Within DFT (r2SCAN), MnPt6Ge in P4/mmm is found to have a log moment slope with log volume of 0.29 and a hydrostatic bulk modulus of 226 GPa. Within DFT (r2SCAN), Ba4SrPa3O12 (barium strontium protactinium oxide) in #229 is found to have a volume of 18.1 Å³ per atom.